Calculations on a shorted capacitor of wurtzite Al0.67Sc0.33N (0001) between Pt(111) electrodes (8 cation planes thick, ordered alloy with zigzag chains of the rarer cation, fcc Pt strained to fit the film, abrupt single-domain model, with Nb in place of the metal of the electrode's first plane at its top interface, at the bottom electrode) with spin-polarized r2SCAN+rVV10 on geometries relaxed without spin (remark: the same calculation in r2SCAN+rVV10 missed its lab check; an electrode reconstructed; includes any change in the interface's bonding) yield a switching-induced shift of the electron injection barrier (P away from minus toward the electrode) of -0.44 eV. With TASK on r2SCAN+rVV10 geometries, we obtain for (001)-oriented polar orthorhombic Hf0.5Zr0.5O2 (space group Pca2_1) between short-circuited titanium-terminated TiN(111) electrodes (8 cation planes thick, ordered alloy, rock-salt TiN strained to fit the film, abrupt single-domain model, polarization counted from cubic fluorite, with 1/2 O removed and 1/2 F added for each outermost cation at its top interface, at the bottom electrode) (remark: the same calculation in r2SCAN+rVV10 missed its lab check; includes any change in the interface's bonding) a switching-induced shift of the electron injection barrier (P away from minus toward the electrode) of 0.62 eV. Calculations on a shorted capacitor of polar (Pca21) Hf0.5Zr0.5O2 (111) between Ru(0001) electrodes (6 cation planes thick, ordered alloy, hcp Ru strained to fit the film, abrupt single-domain model, polarization counted from cubic fluorite, with Pt in place of the metal of the electrode's first plane at its top interface, at the top electrode) with PBEsol on r2SCAN+rVV10 geometries (remark: the same calculation in r2SCAN+rVV10 missed its lab check; includes any change in the interface's bonding) yield a switching-induced shift of the electron injection barrier (P away from minus toward the electrode) of 0.21 eV.